We ran binary-encounter-Bethe (BEB) theory on G0W0 levels//ωB97X-D3(BJ) on gaseous Fe(CO)4(PMe3) (name: tetracarbonyl(trimethylphosphine)iron) (remark: not checked against measurements) and found that its peak total electron-impact ionization cross section is 28.9 Å² and its electron energy at the peak of the ionization cross section is 86 eV.
When gaseous Sn(NH2)2 (name: diamidotin) is calculated with binary-encounter-Bethe (BEB) theory on G0W0 levels//ωB97X-D3(BJ) (remark: this method missed its lab check), the peak total electron-impact ionization cross section is 10.4 Å².
When gaseous Al(OMe) (name: methoxoaluminium) is calculated with binary-encounter-Bethe (BEB) theory on G0W0 levels//ωB97X-D3(BJ) (remark: this method missed its lab check), the peak total electron-impact ionization cross section is 8.33 Å².
When gaseous Si(allyl)(OMe)3 (name: (allyl)trimethoxysilane) is calculated with binary-encounter-Bethe (BEB) theory on Hartree-Fock orbitals with an ωB97M-V threshold (remark: this method missed its lab check), the peak total electron-impact ionization cross section is 22.0 Å².
We ran binary-encounter-Bethe (BEB) theory on Hartree-Fock orbitals with an ωB97M-V threshold on gaseous InH2(NEt2) (name: (diethylamido)dihydridoindium) (remark: this method missed its lab check) and found that its peak total electron-impact ionization cross section is 17.9 Å².
When gaseous ZnEtPh (name: ethyl(phenyl)zinc) is calculated with binary-encounter-Bethe (BEB) theory on Hartree-Fock orbitals with an ωB97M-V threshold (remark: this method missed its lab check), the peak total electron-impact ionization cross section is 21.1 Å².
When gaseous InMe(SMe) (name: (methanethiolato)(methyl)indium) is calculated with binary-encounter-Bethe (BEB) theory on Hartree-Fock orbitals with an ωB97M-V threshold (remark: this method missed its lab check), the peak total electron-impact ionization cross section is 14.2 Å².
We ran binary-encounter-Bethe (BEB) theory on G0W0 levels//ωB97X-D3(BJ) on gaseous CoCl2 (name: cobalt dichloride) (remark: not checked against measurements) and found that its peak total electron-impact ionization cross section is 9.72 Å² and its electron energy at the peak of the ionization cross section is 78 eV.